[DFT-PBEsol] rhombohedral Hg₂MgLi₄Ge (space group R3m, no. 160), neutral Li vacancy (V_{Li}) (next to 3 Ge, 4 Hg, 4 Li and 3 Mg), 32-atom supercell, referenced to the pure elements: energy of formation = 1.02 eV